## yttrium nickel carbide Y2Ni5C3 [P4/mbm, No. 127]
r2SCAN results
reflectance (450 nm): 40 %
reflectance (550 nm): 44 %
reflectance (633 nm): 51 %
reflectance (650 nm): 53 %

## barium magnesium silver germanide BaMg2AgGe [I4mm, No. 107]
r2SCAN results
reflectance (450 nm): 54 %
reflectance (550 nm): 59 %
reflectance (633 nm): 52 %
reflectance (650 nm): 51 %

## Ti-Co-Ni compound Ti4CoNi [P4/mmm, No. 123]
r2SCAN results
reflectance (450 nm): 52 %
reflectance (550 nm): 57 %
reflectance (633 nm): 56 %
reflectance (650 nm): 56 %

## rhodium zinc gallium silicide Rh4Zn2GaSi [P4/mmm, No. 123]
r2SCAN results
reflectance (450 nm): 50 %
reflectance (550 nm): 49 %
reflectance (633 nm): 49 %
reflectance (650 nm): 49 %

## calcium rhodium germanide CaRhGe3 [I4mm, No. 107]
r2SCAN results
reflectance (450 nm): 49 %
reflectance (550 nm): 46 %
reflectance (633 nm): 63 %
reflectance (650 nm): 66 %

## Y-Au-Al compound Y5Au4Al [P4/mmm, No. 123]
r2SCAN results
reflectance (450 nm): 42 %
reflectance (550 nm): 48 %
reflectance (633 nm): 53 %
reflectance (650 nm): 54 %

## PdCu4Ga [P-3m1]
r2SCAN results
reflectance (450 nm): 50 %
reflectance (550 nm): 64 %
reflectance (633 nm): 72 %
reflectance (650 nm): 74 %

## Sr-Zn-In compound SrZn2In [Pmma, No. 51]
r2SCAN results
reflectance (450 nm): 63 %
reflectance (550 nm): 64 %
reflectance (633 nm): 63 %
reflectance (650 nm): 63 %

## Y-Sc-Cu compound YScCu3 [Cmcm, No. 63]
r2SCAN results
reflectance (450 nm): 38 %
reflectance (550 nm): 66 %
reflectance (633 nm): 73 %
reflectance (650 nm): 74 %

## yttrium indium selenide Y6InSe5 [C2/m, No. 12]
r2SCAN+rVV10 results
reflectance (450 nm): 36 %
reflectance (550 nm): 39 %
reflectance (633 nm): 41 %
reflectance (650 nm): 41 %

## Sc3SeS2 [Immm, No. 71]
r2SCAN results
reflectance (450 nm): 16 %
reflectance (550 nm): 56 %
reflectance (633 nm): 71 %
reflectance (650 nm): 73 %

## V-Ni-Zn compound VNi9Zn2 [P4/mmm, No. 123]
r2SCAN results
reflectance (450 nm): 67 %
reflectance (550 nm): 70 %
reflectance (633 nm): 71 %
reflectance (650 nm): 72 %

## Mg-V-Co compound MgVCo2 [P4/mmm, No. 123]
r2SCAN results
reflectance (450 nm): 61 %
reflectance (550 nm): 57 %
reflectance (633 nm): 59 %
reflectance (650 nm): 59 %

## NiRh2Al3 [P4/mmm]
r2SCAN results
reflectance (450 nm): 41 %
reflectance (550 nm): 45 %
reflectance (633 nm): 50 %
reflectance (650 nm): 51 %

## Pd-Au-Bi compound Pd5AuBi4 [I4, No. 79]
r2SCAN results
reflectance (450 nm): 65 %
reflectance (550 nm): 69 %
reflectance (633 nm): 71 %
reflectance (650 nm): 70 %

## Nb-Pd-Sn compound NbPd6Sn [P4/mmm, No. 123]
r2SCAN results
reflectance (450 nm): 60 %
reflectance (550 nm): 65 %
reflectance (633 nm): 60 %
reflectance (650 nm): 60 %